1. MgTiFe4 [F-43m]: DFT-LDA incompressibility 194 GPa